TiSiO<sub>4</sub> (Cmmm) by r2SCAN => average volume per atom 9.1 A^3/atom
K<sub>3</sub>BAs<sub>2</sub> (C2/c) by BEEF-vdW => average volume per atom 32.8 A^3/atom